DFT results

Compound  Space group  Method  Result
LaNi2Cu  R3m  r²SCAN  Ni–Ni nearest-neighbor distance 2.39 Å; shortest Ni–Cu bond length 2.42 Å; shortest La–Ni bond length 2.77 Å
ordered YIr2Ge0.5Si1.5  No. 115  r²SCAN  shortest Ir–Si bond length 2.35 Å; shortest Ir–Ge bond length 2.45 Å; shortest Y–Ir bond length 3.13 Å
Hf3Zr3GaBi2  No. 189  r²SCAN  shortest Hf–Ga bond length 2.69 Å; shortest Hf–Bi bond length 2.99 Å; shortest Zr–Ga bond length 3.01 Å
Fe2ScCl8  Cm  r2SCAN+U+rVV10  shortest Fe–Cl bond length 2.14 Å; shortest Sc–Cl bond length 2.41 Å
KZnPuS3  No. 63  r2SCAN+rVV10  shortest Zn–S bond length 2.29 Å; shortest Pu–S bond length 2.78 Å; shortest K–S bond length 3.21 Å
Na3Ce3PuS8  No. 166  r2SCAN+rVV10  shortest Pu–S bond length 2.75 Å; shortest Ce–S bond length 2.82 Å; shortest Na–S bond length 2.93 Å
Ti2Ta  No. 2  r²SCAN  Ti–Ti nearest-neighbor distance 2.72 Å; Ta–Ta nearest-neighbor distance 2.79 Å
NaLiNpO4  No. 74  r2SCAN+U  shortest Np–O bond length 1.88 Å; shortest Li–O bond length 2.04 Å; shortest Na–O bond length 2.24 Å
BaSi  No. 62  r²SCAN  Si–Si nearest-neighbor distance 2.49 Å; shortest Ba–Si bond length 3.42 Å
Ca2NiRh3Ga4  No. 115  r²SCAN  shortest Ni–Ga bond length 2.43 Å; shortest Rh–Ga bond length 2.43 Å; shortest Ca–Ga bond length 3.18 Å
Ti6Cr7  No. 166  r²SCAN  Cr–Cr nearest-neighbor distance 2.38 Å; Ti–Ti nearest-neighbor distance 2.39 Å; shortest Ti–Cr bond length 2.73 Å
NpNi4Hg  No. 216  r²SCAN  Ni–Ni nearest-neighbor distance 2.46 Å; shortest Ni–Hg bond length 2.90 Å; shortest Np–Ni bond length 2.90 Å
FeAm3O6  Cmc21  r2SCAN+U  shortest Fe–O bond length 1.89 Å; shortest Am–O bond length 2.26 Å
CrFeRuGa  No. 44  r²SCAN  shortest Cr–Fe bond length 2.50 Å; shortest Fe–Ga bond length 2.56 Å; shortest Ru–Ga bond length 2.62 Å
CaMn2HfO6  No. 146  r2SCAN+U  shortest Mn–O bond length 1.91 Å; shortest Hf–O bond length 2.06 Å; shortest Ca–O bond length 2.29 Å
Mg3Pt2Si4  C2/m  r²SCAN  shortest Pt–Si bond length 2.35 Å; shortest Mg–Pt bond length 2.74 Å; shortest Mg–Si bond length 2.80 Å
Y4Pd12In  No. 229  r²SCAN  shortest Pd–In bond length 2.55 Å; Pd–Pd nearest-neighbor distance 2.72 Å; shortest Y–Pd bond length 3.00 Å
Na2FeTcF8  Cmmm  r2SCAN+U  shortest Fe–F bond length 1.89 Å; shortest Tc–F bond length 1.93 Å; shortest Na–F bond length 2.22 Å
NaAgBrCl  No. 187  r2SCAN+rVV10  shortest Ag–Br bond length 2.69 Å; shortest Na–Cl bond length 2.69 Å
Ti2PdAl  No. 65  r²SCAN  shortest Pd–Al bond length 2.77 Å; Ti–Ti nearest-neighbor distance 2.77 Å
BaIrIn5  No. 123  r²SCAN  shortest Ir–In bond length 2.81 Å; shortest Ba–In bond length 3.40 Å
C12H22Co5O14  No. 2  r2SCAN+rVV10  shortest H–O bond length 0.96 Å; shortest H–C bond length 1.09 Å; shortest C–O bond length 1.25 Å; shortest Co–O bond length 2.02 Å
hexagonal BaH2  -  r²SCAN  shortest Ba–H bond length 2.56 Å
NaCrNpO6  No. 15  r²SCAN  shortest Cr–O bond length 1.77 Å; shortest Np–O bond length 1.94 Å; shortest Na–O bond length 2.38 Å